With CHGNet 0.3.0 (machine-learned potential), we obtain for Ta2Li [P2_1/m, #11] (at 10 GPa) (remark: doubtful: it relaxed to a cell whose proportions differ from the given one's by over 8%; without LO-TO splitting) a highest Γ-point phonon frequency of 441 1/cm.

With HSE06, we obtain for YCuZnAl2 [I4mm] a volume per atom of 17.9 Å³/atom.